Computed values

SevenNet-0 (machine-learned potential) run on AlNi2W in P63/mmc finished: formation energy = -0.18 eV per atom
LDA run on TiAuB in P-3m1 (remark: doubtful: it includes the strain energy of another functional's geometry) finished: formation energy = -0.69 eV per atom
r²SCAN run on ZnCd2BeTe4 in R3m finished: formation energy = -0.48 eV per atom
MS1 run on ordered HfTe1.5Se0.5 in Cm (remark: doubtful: it includes the strain energy of another functional's geometry) finished: formation energy = -0.95 eV per atom
r²SCAN run on ordered Rb0.5Na0.25K0.25H in Cmmm finished: formation energy = -0.22 eV per atom
PET-MAD-S 1.6 (machine-learned potential) run on HgPb3Se2Te2 in R3m finished: formation energy = -0.46 eV per atom
LDA run on Sr4O3 in P-43m finished: formation energy = -2.44 eV per atom
PET-OMat-S (machine-learned potential) run on Pb2Si3Ge5 in R3m finished: formation energy = 0.21 eV per atom